First-principles data

With dielectric-dependent range-separated hybrid r²SCAN, we obtain for an adatom of Na on free-standing monolayer phosphorene a charge state with the lowest formation energy at midgap E_F of 1 e, a most positive stable charge state of 1 e and a lower end of the range of stable charges of -1 e.
With hybrid DFT (HSE06), we obtain for substitutional Ni on the N site (Ni_N) in freestanding monolayer h-BN a charge state with the lowest formation energy at midgap E_F of 0.00 e, a most positive stable charge state of 1 e and a lower end of the range of stable charges of -1 e.
Calculations on vanadium on Mo's site in free-standing monolayer MoS2 (2H) under 2% biaxial compression with rev-vdW-DF2 yield a charge state with the lowest formation energy at midgap E_F of -1 e.
With rev-vdW-DF2, we obtain for O substituting for Se in free-standing monolayer InSe a charge state with the lowest formation energy at midgap E_F of 0.00 e.
Calculations on Si_Sn defect in a free-standing 1T-SnSe2 monolayer with hybrid DFT (HSE06) (remark: a further charge may be stable) yield a charge state with the lowest formation energy at midgap E_F of 0.00 e, a most positive stable charge state of 2 e and a lower end of the range of stable charges of 0.00 e.
With hybrid DFT (HSE06), we obtain for a vacancy of Se beside a vacancy of Se across the layer in free-standing monolayer 2H-MoSe2 a charge state with the lowest formation energy at midgap E_F of 0.00 e, a most positive stable charge state of 0.00 e and a lower end of the range of stable charges of -1 e.
With rev-vdW-DF2, we obtain for Nb_W in free-standing monolayer 2H-WS2 under 2% biaxial compressive strain a charge state with the lowest formation energy at midgap E_F of -1 e.
With rev-vdW-DF2, we obtain for free-standing 2H-MoTe2 monolayer with an Co interstitial inside the layer a charge state with the lowest formation energy at midgap E_F of 0.00 e.
Calculations on Co interstitial inside the layer of free-standing monolayer 1T-PtSe2 with rev-vdW-DF2 yield a charge state with the lowest formation energy at midgap E_F of 0.00 e.
With dielectric-dependent range-separated hybrid r²SCAN, we obtain for a single Nb-for-Zr substitution in a free-standing monolayer of beta-ZrNCl a charge state with the lowest formation energy at midgap E_F of 1 e, a most positive stable charge state of 1 e and a lower end of the range of stable charges of 0.00 e.
Calculations on free-standing 2H-WTe2 monolayer with an Te interstitial inside the layer with hybrid DFT (HSE06) yield a charge state with the lowest formation energy at midgap E_F of 0.00 e, a most positive stable charge state of 1 e and a lower end of the range of stable charges of -1 e.
Calculations on Mo on W's site beside O on Se's site in free-standing monolayer 2H-WSe2 with r²SCAN+rVV10 yield a charge state with the lowest formation energy at midgap E_F of 0.00 e.
Calculations on freestanding 1T-SnS2 monolayer with one Bi adatom with dielectric-dependent range-separated hybrid r²SCAN (remark: a further charge may be stable) yield a charge state with the lowest formation energy at midgap E_F of 1 e, a most positive stable charge state of 2 e and a lower end of the range of stable charges of -1 e.
With hybrid DFT (HSE06), we obtain for a vacancy of S beside a vacancy of S across the layer in free-standing monolayer SnS (puckered) (remark: a further charge may be stable) a charge state with the lowest formation energy at midgap E_F of 0.00 e, a most positive stable charge state of 2 e and a lower end of the range of stable charges of -2 e.
Calculations on selenium adatom on a single layer of GaSe in vacuum, with no substrate with dielectric-dependent range-separated hybrid r²SCAN yield a charge state with the lowest formation energy at midgap E_F of 0.00 e, a most positive stable charge state of 1 e and a lower end of the range of stable charges of -1 e.
With r²SCAN+rVV10, we obtain for oxygen adatom on a single layer of BiOCl in vacuum, with no substrate (remark: a further charge may be stable) a charge state with the lowest formation energy at midgap E_F of -1 e.
Calculations on P on S's site in free-standing monolayer GaS with dielectric-dependent range-separated hybrid r²SCAN yield a charge state with the lowest formation energy at midgap E_F of -1 e, a most positive stable charge state of 1 e and a lower end of the range of stable charges of -1 e.
With hybrid DFT (HSE06), we obtain for Se_ad on free-standing monolayer PdSe2 (pentagonal) a charge state with the lowest formation energy at midgap E_F of 0.00 e and an exclusively stable charge state of 0.00 e.
With rev-vdW-DF2, we obtain for O_N(inner) in freestanding 1L MoSi2N4 a charge state with the lowest formation energy at midgap E_F of 1 e.
Calculations on an isolated Pt adatom on a free-standing β-As monolayer with r²SCAN+rVV10 yield a charge state with the lowest formation energy at midgap E_F of 0.00 e.
With r²SCAN+rVV10, we obtain for O_S defect in a free-standing 1T-PtS2 monolayer a charge state with the lowest formation energy at midgap E_F of 0.00 e.
Calculations on Re_W substitutional impurity in unsupported Janus monolayer WSSe with 2H structure with rev-vdW-DF2 yield a charge state with the lowest formation energy at midgap E_F of 1 e.
With r²SCAN+rVV10, we obtain for an adatom of Ti on free-standing monolayer antimonene (buckled honeycomb) a charge state with the lowest formation energy at midgap E_F of 0.00 e.
With rev-vdW-DF2, we obtain for Sn-for-Ge substitution in suspended single-layer GeS with puckered (phosphorene-like) structure a charge state with the lowest formation energy at midgap E_F of 0.00 e.